Simulation summary

With r2SCAN+rVV10, we obtain for a free-standing (111) film of 5 cation layers cut from cubic (Fm-3m) ZrO2 (at +3% biaxial strain, bare, held to its symmetry) (remark: the same calculation in HSE06 missed its lab check; keeps its phase only while its symmetry is held; the k-mesh can miss a band edge) an ionisation energy from the bulk band edge (mean of both faces) of 6.93 eV.
With one-shot HSE06 on r2SCAN+rVV10 orbitals and geometries, we obtain for a freestanding anatase (I41/amd) TiO₂ (101) slab with 6 cation layers ((2×1) surface supercell, unpassivated, 2 Sc_Ti + 1 V_O per 39 Å², dopants in the central layers) (remark: not checked against measurements; the k-mesh can miss a band edge) a surface ionization potential on the side where the vacuum level lies higher of 8.46 eV and a depth of the valence band maximum below the lower of the two surface vacuum levels of 8.19 eV.